DFT results

Within r²SCAN, aragonite-type EuCO3 is found to have an average net Bader charge per Eu atom of 1.68 e, an average net Bader charge per C atom of 2.32 e and an average net Bader charge per O atom of -1.33 e.

the rubidium potassium vanadium sulfide Rb2KVS4 (Pmmn) was studied in r2SCAN+rVV10 shifted to the HSE06 gap, where its refractive index for 589 nm light polarised parallel to the a-axis equals 2.50, its refractive index at 589 nm for light polarized along b equals 2.34 and its index of refraction for c-polarized light (589 nm) equals 2.31.

Within r²SCAN, Sr2BiNbO6 (Pn-3) is found to have an E_f of -2.65 eV atom⁻¹.

the palladium rhodium telluride PdRh2Te4 (C2/m) was studied in r²SCAN, where its plasma frequency ωp equals 3.65 eV, its rms band velocity at the Fermi level equals 5.09 ×10⁵ m/s, its ρ0 × λ equals 19.8 ×10⁻¹⁶ Ω m², its smallest intraband plasma frequency equals 2.84 eV, its ħω_p (max) equals 4.05 eV and its ρλ product along the best axis equals 16.0 ×10⁻¹⁶ Ω m².

Within r²SCAN, intermetallic La2Rh4Bi3 (Cmce) is found to have an average atomic basin volume of lanthanum from Bader analysis of 22.1 Å^3, an average atomic basin volume of rhodium from Bader analysis of 20.7 Å^3 and an average atomic basin volume of bismuth from Bader analysis of 23.8 Å^3.

the lithium tin bromide Li2SnBr4 (C2/m) was studied in r2SCAN+rVV10, where its average atomic basin volume of lithium from Bader analysis equals 4.0 Å^3, its average atomic basin volume of tin from Bader analysis equals 23.6 Å^3 and its average atomic basin volume of bromine from Bader analysis equals 39.8 Å^3.

Within r²SCAN, the actinium plutonium oxide Ac2Pu2O7 (Fd-3m) is found to have an effective mass of electrons of 12.00 m0.

La5YMg6 (Cmmm) was studied in r²SCAN, where its average net Bader charge per La atom equals 0.62 e, its average net Bader charge per Y atom equals 0.96 e and its average net Bader charge per Mg atom equals -0.68 e.

Within HSE06, the promethium terbium nitride PmTb4N5 (I4/m) (remark: 4f levels left out) is found to have a theoretical electronic band gap of 0.76 eV.

Within r2SCAN+rVV10, the potassium lead tin chloride K2PbSnCl6 (R3) is found to have an effective mass of electrons of 1.40 m0.

Li2AgGeF8 (Cmmm) was studied in r²SCAN, where its effective mass of electrons equals 25.00 m0.

intermetallic Y3FeCo6Ni2 (R-3m) was studied in r²SCAN, where its magnetic polarization J equals 0.73 T and its electron spin polarisation at εF equals -48 %.

Within r²SCAN, the lanthanum platinum germanide La2PtGe2 (C2/m) is found to have a density of states at the Fermi level with spin-orbit coupling of 0.37 per eV per atom.

Within r²SCAN, the scandium manganese boride ScMn2B2 (I4/mmm) is found to have a main component Vzz of the EFG tensor at Sc of -1.48 ×10²¹ V/m², a Sc-site field-gradient asymmetry parameter of 0.00, an abs(CQ) for Sc of 7.86 MHz, a highest-frequency Sc NQR line of 1.69 MHz, a main component Vzz of the EFG tensor at Mn of 2.66 ×10²¹ V/m² and a Mn-site field-gradient asymmetry parameter of 0.00.

Within r²SCAN, the magnesium palladium platinum antimonide MgPd4PtSb (P4/mmm) is found to have a lightness in the CIE L*a*b* color space of 82, a redness (a*) of 1, a CIELAB b* (+ yellow, − blue) of 2 and a CIELAB chroma of 2.

the cesium rubidium copper fluoride CsRbCu2F8 (I-4) was studied in HSE06, where its theoretical smallest direct gap equals 3.93 eV and its theoretical Eg (with SOC) equals 3.90 eV.

Within r²SCAN, Sc4MgCu5 (P4/mmm) is found to have a number of 3d electrons per scandium atom in filled states of 2.0, a mean energy of the filled scandium 3d states measured from the Fermi level of -1.93 eV, a number of 3d electrons per copper atom in filled states of 9.7 and a mean energy of the filled copper 3d states measured from the Fermi level of -3.33 eV.

scrutinyite (PbO2) was studied in r²SCAN, where its Pb 6s projected DOS at the Fermi level (states/eV per Pb atom) equals 0.00, its Pb 6p projected DOS at the Fermi level (states/eV per Pb atom) equals 0.00 and its O 2p projected DOS at the Fermi level (states/eV per O atom) equals 0.034.

Within r²SCAN, intermetallic HfTiFeCo (F-43m) is found to have a distance between the nearest hafnium and iron atoms of 2.66 Å, a distance between the nearest titanium and cobalt atoms of 2.66 Å and a distance between the nearest titanium and iron atoms of 2.66 Å.

KSrI2Br (Cmcm) was studied in r2SCAN+rVV10, where its splitting of the top two valence bands equals 0.10 eV.

the scandium vanadium ruthenium boride Sc3V3Ru10B4 (Amm2) was studied in r²SCAN, where its Sc 3d projected DOS at the Fermi level (states/eV per Sc atom) equals 0.38, its V 3d projected DOS at the Fermi level (states/eV per V atom) equals 0.65, its Ru 4d projected DOS at the Fermi level (states/eV per Ru atom) equals 0.71 and its B 2p projected DOS at the Fermi level (states/eV per B atom) equals 0.21.

intermetallic Hf3MnRh2 (P4/mmm) was studied in r²SCAN, where its distance between the nearest hafnium and manganese atoms equals 2.74 Å and its distance between the nearest hafnium and rhodium atoms equals 2.77 Å.

Within r²SCAN, intermetallic Y4Ga2Sn5 (P2/m) is found to have a lightness in the CIE L*a*b* color space of 80, a redness (a*) of 0.00, a CIELAB b* (+ yellow, − blue) of 0.00 and a CIELAB chroma of 1.

intermetallic SrAcPd2 (Amm2) was studied in r²SCAN, where its E_f equals -0.74 eV atom⁻¹.

Within r²SCAN, Ca5MgIn6 (Immm) is found to have a second-order elastic constant C11 of 71.4 GPa, a second-order elastic constant C12 of 28.6 GPa, a second-order elastic constant C13 of 8.9 GPa, a second-order elastic constant C22 of 65.0 GPa, a second-order elastic constant C23 of 28.6 GPa and a second-order elastic constant C33 of 80.5 GPa.

Na3PaU2Se6 (C2/m) was studied in HSE06, where its theoretical electronic band gap equals 0.00 eV.

Within HSE06, the calcium bismuth oxide CaBi2O4 (Cm) is found to have a theoretical smallest direct gap of 2.95 eV, a theoretical Eg (with SOC) of 2.13 eV and a theoretical Eg^dir (with SOC) of 2.39 eV.

intermetallic HfTiCuZn (F-43m) was studied in r²SCAN, where its average volume per atom equals 16.2 Å^3/atom.

the rubidium actinium zirconium sulfide Rb2Ac2ZrS6 (C2/m) was studied in r2SCAN+rVV10 shifted to the HSE06 gap, where its direct absorption onset at α = 1 μm⁻¹ equals 3.46 eV, its theoretical absorption threshold measured from the band-gap energy equals 0.20 eV, its direct absorption onset at α = 10 μm⁻¹ equals 3.58 eV, its α at 589 nm (direct transitions only) equals 0.00 per μm and its ideal solar cell efficiency for a 0.5 μm thick absorber with direct absorption only equals 1.4 %.

Within r²SCAN, Y2CTe (R-3m) is found to have an average volume per atom of 22.4 Å^3/atom.

Within r²SCAN, intermetallic Nb2Pd3 (I4/mmm) is found to have a real part of the relative permittivity at 633 nm of -14 and an imaginary part of the dielectric function at 633 nm of 22.

PmSnSbO6 (P-31c) was studied in r²SCAN, where its splitting of the top two valence bands equals 0.00 eV.